Simulation summary

According to r2SCAN-D4//ωB97X-D3(BJ), gaseous BH(NMe3) (name: hydrido(trimethylamine)boron) (remark: a ground state's spin is unsure) has a S–T gap E_triplet − E_singlet (without ZPVE) of -0.16 eV.

According to r2SCAN, the N–vacancy pair moving on the O sublattice in B4 zinc monoxide (path: the lowest for long-range travel within one plane, charge +1) (remark: a rival form or path lies close; not checked against measurements) has a migration volume ΔVm = ∂Em/∂P of 0.4 Å³, a biaxial strain sensitivity of the activation energy for migration, (001) plane, tension positive of -7 meV/% and a strain derivative of the migration barrier for uniaxial stress along [100] (tensile strain positive) of -2 meV/%.

According to DD-RSH-CAM, Bi substituting for Si (BiSi) in sinoite (disilicon dinitride oxide) has a shortest Bi–O separation, defect charge +1 of 1.94 Å, a Bi dopant offset from the lattice site at q = +1 of 0.15 Å, a shortest Bi–N separation, defect charge 0 of 2.07 Å, a Bi dopant offset from the lattice site at q = 0 of 0.40 Å, a shortest Bi–N separation, defect charge -1 of 2.12 Å and a Bi dopant offset from the lattice site at q = -1 of 0.64 Å.

At the ωB97X-D3(BJ) level, gaseous Ru(CH3O)Cl3 (remark: a ground state's spin is unsure) shows a molecular dipole moment of 4.00 D.